First-principles data

At the DFT (PBEsol) level, MgZnSi2As4 (Pc) shows a compression modulus of 68 GPa.

According to DFT (PBEsol), YTiIr2 (P4/mmm) has a compression modulus of 182 GPa.

According to PET-OMAD-S (machine-learned potential), LaAgOS (P4/nmm) has a compression modulus of 79 GPa.

According to DFT-LDA, CdAt3 (C2) has a compression modulus of 12 GPa.

At the DFT (PBEsol) level, BaMgZnSe3 (Cmcm) shows a compression modulus of 43 GPa.

At the DFT-LDA level, Zr3As (Pm-3n) shows a compression modulus of 122 GPa.

According to DFT (PBEsol), Mg2B2C (C2/m) has a compression modulus of 73 GPa.

According to PET-OMAD-S (machine-learned potential), TaAg2In (P4mm) has a compression modulus of 121 GPa.

According to PET-OMat-S+D3(BJ) (machine-learned potential), SiBiSe3 (R-3) has a compression modulus of 26 GPa.

According to DFT (r2SCAN), Ag4Pb2S2Te3Se (P1) has a compression modulus of 43 GPa.

According to SevenNet-l3i5 (machine-learned potential), Mn2As5P3 (P1) has a compression modulus of 104 GPa.

According to rVV10, Ag2BrICl2 (P1) has a compression modulus of 22 GPa.